Crystal; Space group; Theory; Formation energy per atom [eV atom⁻¹]
tetragonal Mg3Hf2Ru; P4/mmm, tetragonal; DFT-r2SCAN; -0.16